First-principles data

With HSE06+D3, we obtain for an isolated sheet of monoclinic SnHfS₄ (#11) (thickness 1 layer) a calculated min. direct gap of 2.490 eV.

With DFT-LDA, we obtain for orthorhombic V₃BC (#63) a N(E) within ~0.4 eV of EF of 0.471 states/eV per atom.

Calculations on tetragonal InPt₂Pr₂(100) (#127) (d_slab = 3.9 Å) with GGA-PBEsol yield a surface formation energy of 1.30 J/m2.

Calculations on Sb substituting for Mo in Mo3S4 (R-3) (1 in 12) with HSE yield a calculated HOMO-LUMO gap of 0.000 eV.

With r²SCAN, we obtain for a (110)-oriented film of ZnTi₂Ge₃ (around 8 Å in thickness, indices relative to the ordered structure's axes, outermost Ti exchanged for Hf) a calculated band gap of 0.00 eV.

Calculations on orthorhombic CuPd₂Ca₂(100) (#71) (d_slab = 8.5 Å) with r²SCAN yield a mean nearest-neighbour distance of 2.661 Å, a film thickness (nucleus to nucleus) of 6.439 Å and a minimum interatomic distance of 2.488 Å.

Calculations on Y substituting for La (15-fold site) in La3AlO (Cmcm) (1 in 18) with AM05 yield a N(E) within ~0.4 eV of EF of 0.863 states/eV per atom.

With r²SCAN, we obtain for cubic Ru₄Cr₃V (#229) a net magnetization of 0.92 Bohr magnetons per atom.

With PET-OMAD-S (machine-learned potential), we obtain for a neutral H interstitial in Y8GeAs3Te3 (R-3m) (30-atom cell, from the pure elements) an E_f of -0.77 eV.

With GGA-PBEsol, we obtain for a (001)-oriented film of InTi (film thickness ca. 10 Å, Miller–Bravais indices {10-10} in the hexagonal parent, Au substitution at the outermost In positions) a mean nearest-neighbour distance of 2.778 Å, a thickness d from the bottommost to the topmost atom of 7.837 Å and a nearest-neighbour distance from a substitution site to the rest of the slab of 2.657 Å.

With optB86b-vdW, we obtain for cubic manganese aluminum(110) (#221) (d_slab = 18.5 Å) (remark: doubtful: it includes the strain energy of another functional's geometry) a surface formation energy of 2.05 J/m2.

With HSE, we obtain for monoclinic NiCoW₂(010) (#12) (d_slab = 5.5 Å) a net magnetization of 0.52 Bohr magnetons per atom.

With GGA-PBEsol, we obtain for Mo substituting for Ti (next to 6 Al and 6 Ti) in TiAl (Pmma) (1 in 16) a ΔE_sub of 0.05 eV.

With HISS+SOC, we obtain for tetragonal Sr₅O₄ (#87) a calculated band gap of 0.76 eV.

With HSE12s, we obtain for hexagonal MnTaGe(101̄0) (#189) (d_slab = 11.1 Å) (remark: doubtful) a vacuum work function of 4.29 eV.

With r²SCAN, we obtain for tetragonal NiCo₂W(100) (#119) (d_slab = 7.1 Å) a net magnetization of 0.64 Bohr magnetons per atom.